Computed values

BaSrBiTaO$_{6}$ in R3
functional: PBEsol
calculated VBM–CBM gap: 2.6 eV

CsRbIn$_{2}$I$_{4}$ in C2
functional: LDA
calculated VBM–CBM gap: 1.9 eV

Cu$_{2}$CdSnS$_{2}$Se$_{2}$ in C2
functional: HSE06
calculated VBM–CBM gap: 1.0 eV

In$_{3}$NAs$_{2}$ in P3m1, +1% biaxial strain in the (10-10) plane
functional: optB88-vdW
calculated VBM–CBM gap: 0.0 eV